[r2SCAN+U] monoclinic Mo2MnCsO8 (No. 12): average volume per atom = 19.1 Å³/atom
[r2SCAN+rVV10] tetragonal Sr2SeS (No. 123): average volume per atom = 28.8 Å³/atom
[r2SCAN+rVV10] triclinic C24H18N10O10 (No. 2): average volume per atom = 9.7 Å³/atom
[DFT-r2SCAN] Nb10Si6C (P-31m): average volume per atom = 15.3 Å³/atom
[DFT-r2SCAN] Lu2Sc2Si2C (I4/mmm): average volume per atom = 19.7 Å³/atom
[DFT-r2SCAN] monoclinic Ca6Sr5Ba (No. 12): average volume per atom = 50.5 Å³/atom
[DFT-r2SCAN] tetragonal Zn2ZrCa (No. 123): average volume per atom = 20.9 Å³/atom
[r2SCAN+rVV10] monoclinic PbHF5 (No. 15): average volume per atom = 12.4 Å³/atom